First-principles data

## adatom of nitrogen on the NiSi(111) surface terminated by a mixed nickel–silicon layer, axes b < a < c, 1.3 N atoms/nm², most stable site
BEEF-vdW on rescaled rev-vdW-DF2 geometries results
remark: the same calculation in rev-vdW-DF2 missed its lab check on pure metals
ΔE_N = E(N*) + (3/2) E(H₂, gas) − E(*) − E(NH₃, gas): 0.20 eV

## one H2O molecule on free-standing monolayer 1H-WS2 with two S vacancies, one in each face and as close as they can be
r2SCAN+rVV10 results
remark: r2SCAN+rVV10 missed its lab check on the few such cases measured; the molecule can also react with the sheet
physisorption energy (negative if bound): -0.229 eV

## AlCl₃ adsorbed on bare α-quartz SiO₂(0001) with siloxane-bridge termination, 0.70 intact molecules per nm²
rev-vdW-DF2//r2SCAN+rVV10 results
remark: not checked against measurements
E(adsorbate/surface) − E(surface) − ½E(Al₂Cl₆): 0.04 eV

## one H2O molecule on free-standing graphene with a divacancy
HSE06-D3(BJ) on r2SCAN+rVV10 geometries results
remark: r2SCAN+rVV10 missed its lab check on the few such cases measured; the molecule can also react with the sheet
physisorption energy (negative if bound): -0.140 eV